Calculated properties

At the PBE level, the (100) face of ordered In0.5Ga0.5Se0.5Te0.5 in C2, #5 (t_film = 4.2 Å) shows a mean distance to the nearest neighbour of 2.672 Å, a distance between the film's outermost nuclei of 3.185 Å and a shortest distance between two atoms of 2.492 Å.
According to LDA, the (010) face of AlIn2P2Sb in Imm2, #44 (t_film = 4.3 Å) has an electron affinity of 3.79 eV.
At the LDA level, the (100) face of YAg2 intermetallic in I4/mmm, #139 (t_film = 5.4 Å) shows a surface energy of 1.61 J/m2.
At the PBE+D3(BJ) level, the (010) face of ordered In0.2Al0.8P0.6As0.4 in Cm, #8 (t_film = 8.0 Å) shows a theoretical smallest direct gap of 1.510 eV.
According to PBEsol, the (110) surface of CoAgAl2 in P4/mmm (4.0 Å film) (remark: doubtful) has a spin polarisation near the Fermi level of -10.53 % and a largest spin moment on one atom of 0.509 μB.
At the PBEsol level, N6P2SnTi in Imm2, #44 shows a volume of 13.3 Å³/atom.
At the PBEsol level, the (110) surface of cubic BAs in F-43m (5.1 Å film) shows a surface energy of 1.71 J/m2.
At the MS2 level, Ge2N4Sn in Pm, #6 shows a theoretical widest gap near the Fermi level of 1.043 eV and a theoretical gap between filled and empty levels of 1.043 eV.
At the PBEsol level, a Cl dopant on a S site (Cl_S) (6-fold site) in a sheet of Bi2GeS2Te2 (1 in every 8 substituted) (remark: doubtful) shows a work function of 4.81 eV.
At the PET-OMAD-S (machine-learned potential) level, the (100) face of Ta5NbC6 (tantalum niobium carbide) in C2/m, #12 (t_film = 14.2 Å) shows a surface energy of 3.47 J/m2.
According to SevenNet-l3i5 (machine-learned potential), NaLiMn2S4 in Pmm2 (remark: not the ground state) has a bulk modulus of 43 GPa.
At the PBE level, B substituting for C (site 1 of 6) in SnSi5C6 in P3m1 (1 in 18) shows a lattice constant a of 3.182 Å, a lattice constant c of 15.80 Å, a mean distance from the doped site to its 4 nearest neighbours of 1.973 Å and a change in volume per atom of 1.147 %.
At the r²SCAN level, Mo substituting for Nb (next to 6 N) in TaNb2CN2 in P3m1 (1 in 8) shows a substitution energy of 0.97 eV.
According to SevenNet-l3i5 (machine-learned potential), ScTaRuFe intermetallic in P4mm, #99 has a shear modulus (Hill average) of 44.95 GPa, a Young's modulus (Hill average) of 121.5 GPa, an elastic constant C11 of 263.3 GPa, an elastic constant C12 of 124.2 GPa, an elastic constant C13 of 102.9 GPa and an elastic constant C33 of 135.3 GPa.
At the PBE+D3(BJ) level, Mg substituting for Li in Na2Li2Ba3SrH12 in P-4m2 (1 in 4) (remark: doubtful) shows a net spin moment of the cell of 0.307 μB and a largest spin moment on one atom of 0.007 μB.
At the PBE+D3(BJ) level, an ultrathin sheet of F2P2PtZr in Pm, #6 (1 monolayer) shows a cleavage energy of 0.34 J/m2.
At the WC level, the (100) face of TaNiAl2 intermetallic in I-4m2, #119 (t_film = 3.7 Å) (remark: doubtful) shows a density of states within about 0.2 eV of the Fermi level of 0.510 states/eV per atom.
According to r2SCAN+D3(BJ)-ATM, a B dopant on a C site (B_C) (site 3 of 3) in C5Nb2Si3 in Imm2, #44 (10% B doping) has a density of states within about 0.4 eV of the Fermi level of 0.406 states/eV per atom.
According to PW91, NbO2 (niobium oxide) in I41/a, #88 has a theoretical smallest direct gap of 0.536 eV.
At the LDA level, the (001) face of ordered W0.5Mo0.5 in P21/m, #11 (t_film = 10.4 Å) shows a density of states within about 0.2 eV of the Fermi level of 0.755 states/eV per atom.
According to PET-OMAD-S (machine-learned potential), CdZnTeSe in R3m (remark: doubtful: the cell and its end members may not have kept one structure) has an energy of mixing from CdZnSe2 and CdZnTe2 in the R3m structure of -10.30 meV/atom.
At the PBEsol level, the (100) face of ordered Si0.5Sn0.5 in Ama2, #40 (8.4 Å slab, dangling bonds saturated with H) (remark: doubtful: the reference from which the result counts may be unsound) shows a surface energy relative to the bulk and H2 molecules of 0.156 J/m².
At the RPBE level, GeSiW in Cmmm, #65 (remark: doubtful: it includes the strain energy of another functional's geometry) shows a formation energy of -0.03 eV/atom.
At the PBEsol level, a neutral H interstitial in cubic Laves phase LuAl2 in Fd-3m (24-atom cell, Al-rich) shows a formation energy of -0.02 eV.